crystal & symmetry & case & theory & remark & result \\
\hline
Ta- and N-doped o-HfO$_2$ (Pca2₁), Ta on 3.12% of cation sites and N on 1.56% of anion sites & - & σ = 0, one Hf$_{31}$TaO$_{63}$N SQS supercell, coherent polarization reversal with polar/spacer layer exchange & HSE06 on r2SCAN+rVV10 geometries & not checked against measurements; may be too low, as this method's own top may lie elsewhere; another path to the same state is lower & switching barrier 45.9 meV per formula unit \\
diamond cubic elemental silicon & - & K$_\text{i}$ diffusion, path: the lowest for long-range travel, charge +1 & DFT (r2SCAN) & this method missed its lab check & lowest principal value of the saddle's elastic dipole less the ground state's orientation average (positive if it expands the crystal) -12.9 eV; middle principal value of the saddle's elastic dipole less the ground state's orientation average (positive if it expands the crystal) 8.1 eV; highest principal value of the saddle's elastic dipole less the ground state's orientation average (positive if it expands the crystal) 8.1 eV \\
isolated system of one neutral krypton atom and one neutral xenon atom & - & lowest state identified, spin-unrestricted SCF & scalar-relativistic r2SCAN & - & expectation value of S² (1.3 Å apart) 2.00; expectation value of S² (1.4 Å apart) 0.00; expectation value of S² (1.5 Å apart) 0.00; expectation value of S² (1.6 Å apart) 0.00; expectation value of S² (1.8 Å apart) 0.00; expectation value of S² (2 Å apart) 0.00 \\
dissociation of RuI$_3$⁻ into RuI$_2$⁻ and I in the gas phase & - & - & ωB97M-V//ωB97X-D3(BJ) & not checked against measurements; unsure, as CCSD(T) disagrees & dissociation energy at 0 K 2.18 eV \\
surface scission of the Co–CH$_3$NC(CH$_3$)NCH$_2$ bond, Co(CH$_3$NC(CH$_3$)NCH$_2$)* → Co* + CH$_3$NC(CH$_3$)NCH$_2$*, on CoSi(100) with mixed Co/Si termination & - & - & harmonic transition-state theory on optB88-vdW//rev-vdW-DF2 & the same calculation in rev-vdW-DF2 missed its lab check on barriers & log10 of the forward rate constant in s⁻¹ (200 °C) 4.4; log10 of the forward rate constant in s⁻¹ (300 °C) 5.8; log10 of the forward rate constant in s⁻¹ (400 °C) 6.7; log10 of the backward rate constant in s⁻¹ (300 °C, per site at unit coverages) 7.6 \\
aminated m-HfO$_2$(001) (3.8 μ-NH$_2$ and 3.8 μ-OH per nm²) & - & butanethiol adsorbed, supercell area 1.06 nm², p$_{gas}$ = 10 Pa & transition-state theory on r2SCAN+rVV10 & not checked against measurements; the slab has a lower form & log10 of the equilibrium fractional coverage by the intact molecule, ignoring reactions (250 °C) -6.2 \\
CH$_3$NH$_2$* on the Mo/N-terminated β-Mo$_2$N(001) surface & - & - & optB88-vdW//rev-vdW-DF2 & the same calculation in rev-vdW-DF2 missed its lab check on binding energies & harmonic free energy of adsorption at 10 Pa (200 °C) -0.24 eV; harmonic free energy of adsorption at 10 Pa (300 °C) 0.01 eV; harmonic free energy of adsorption at 10 Pa (400 °C) 0.26 eV \\
Br on S's site in free-standing monolayer 1T-ZrS2 & - & - & r2SCAN+rVV10 & - & most stable charge with Fermi level in mid gap 1 e \\
gas-phase dissociative ionization e⁻ + Sn(SiMe3)Cl3 → SnCl3 + SiMe3⁺ + 2 e⁻ & - & - & ωB97M-V//ωB97X-D3(BJ) & not checked against measurements & thermochemical threshold energy at 0 K 9.23 eV \\
dissociation of adsorbed CH$_3$CH$_2$OH into adsorbed CH$_2$CH$_2$OH and H on Mo(110) & - & - & RPBE//rev-vdW-DF2 & not checked against measurements & reaction energy (each species adsorbed separately) -0.18 eV \\
free-standing (100) slab of tetragonal (P42/nmc) Hf$_{0.5}$Zr$_{0.5}$O$_2$ with 8 cation layers & - & hkl for a 3.6 × 3.6 × 5.2 Å cell, Hf/Zr planes alternating, 1 × (O → 2 F) per face per 37 Å² & r2SCAN+rVV10 & not checked against measurements; it may have no barrier to the lower form; only metastable & surface stress along the cell's 5.18 Å edge (positive if tensile) -0.61 N/m; surface stress perpendicular to the cell's 5.18 Å edge (positive if tensile) 1.86 N/m; magnitude of the shear surface stress along the cell's 5.18 Å edge 0.97 N/m \\
quartz (silicon dioxide) & P3$_2$21 & N-for-O substitution paired with a B-for-Si substitution (NO–BSi), charge +1, spin 1/2, about C1 symmetry, nucleus: Si with 3 O at 1.59 to 1.60 Å and 1 N at 1.89 Å, 1.89 Å from the atom with the most spin & hybrid DFT (HSE06) & the isotropic part lacks core polarization & isotropic ²⁹Si hyperfine coupling a 25.6 MHz; axial ²⁹Si hyperfine coupling b (A∥ = a + 2b) 0.68 MHz \\
gas-phase dissociative ionization e⁻ + Mo(NtBu)(NMe2) → Mo(NMe2) + NtBu⁺ (rearranged) + 2 e⁻ & - & - & B2GP-PLYP-D3(BJ)//ωB97X-D3(BJ) & not checked against measurements & thermochemical threshold energy at 0 K 11.08 eV \\
wurtzite GaN with Mg on 4.17% of the cation sites and O on 4.17% of the anion sites & - & zero stress, one Ga$_{46}$Mg$_2$N$_{46}$O$_2$ special quasirandom structure (SQS), single-domain & DFT (PBEsol) & the same calculation in r2SCAN+rVV10 missed its lab check & piezoelectric constant d33 3.0 pm/V; piezoelectric constant d31 -1.6 pm/V; piezoelectric constant d15 -3.5 pm/V; piezoelectric constant d33,f of a clamped film (along c) 2.19 pm/V \\
C11b MoSi$_2$ (103)[010] symmetric tilt grain boundary containing interstitial B & - & area per solute atom of 0.99 nm² & DFT (PBEsol) & not checked against measurements & Rice-Wang change in the work of separation per solute atom (negative if embrittling) (solute at its most stable site on either fracture surface) -1.50 eV \\
amorphous form of InGaZnO$_4$ & - & Ga atom (bonded to 4 O; 3.91 Å from the defect) at an O vacancy holding one H (charge -1; as H on metal; the missing O was bonded to 2 Ga and 1 Zn; nearest metals Ga at 1.9 Å, Zn at 2.1 Å, Ga at 2.7 Å, Ga at 3.1 Å and Zn at 3.4 Å) & DFT (r2SCAN) & such values missed their lab check; a learned potential made the glass; it may ionize in a larger cell; metals trap two of the electrons, and in HSE06 such forms are almost never as stable as charge +1 & quadrupole coupling C_Q of ⁷¹Ga -11.7 MHz; field-gradient asymmetry η 0.18 \\